First-principles data

compound & space group & case & method & remark & result & experiment \\
\hline
AlTh$_{2}$H$_{4}$ & #140 & - & vdW-DF-cx & - & density of states within about 0.4 eV of the Fermi level 0.297 states/eV per atom & - \\
TiSi3O8 & C2/m & - & GLLB-SC & - & mean electron effective mass 2.75 electron masses & - \\
Nb$_{2}$Pd$_{3}$Se$_{8}$ & #55 & ε_[100] = -3.6%, uniaxial & PBEsol & - & longest distance from Se to its first shell of neighbours 2.611 Å & - \\
ordered GeS$_{0.5}$Se$_{0.5}$ & - & sheet & HSE06@PBE & - & calculated band gap 1.35 eV & - \\
Pb$_{5}$Si$_{3}$C$_{4}$ & #6 & - & PBE+rVV10L & doubtful: it includes the strain energy of another functional's geometry & formation energy 0.86 eV per atom & - \\
Li$_{5}$AsO & #216 & - & MACE-MPA-0 (machine-learned potential) & without LO-TO splitting & highest zone-center phonon frequency 812 cm⁻¹ & - \\
fcc nickel & - & pressurized to 3 GPa & PBEsol & - & net magnetic moment 0.62 μB per atom & Ni (Fm-3m) at ambient pressure: saturation moment per atom = 0.6 μB (bulk) \\
erbium metal (Er) & #225 & ε_[001] = +1.6%, uniaxial & PBEsol & - & net magnetic moment 2.19 μB per atom & unstrained Er (phase not stated): saturation moment per atom = 9.1 μB (at ~0 K, easy axis 30° to c) \\
lanthanum scandate (LaScO$_{3}$) & #10 & - & MACE-MPA-0 (machine-learned potential) & - & lowest optical phonon at the zone centre (negative if imaginary) -116.4 cm⁻¹ & - \\
Fe4C & Pm-3m & - & PET-OMat-S (machine-learned potential) & - & bulk modulus 200 GPa & - \\
YCl3 & - & sheet, +1.5% biaxial strain in its plane & r2SCAN & without LO-TO splitting & highest zone-center phonon frequency 305 cm⁻¹ & - \\
NiAs-type MoN & P63/mmc & - & PET-MAD-S 1.6 (machine-learned potential) & without LO-TO splitting & highest zone-center phonon frequency 635 cm⁻¹ & - \\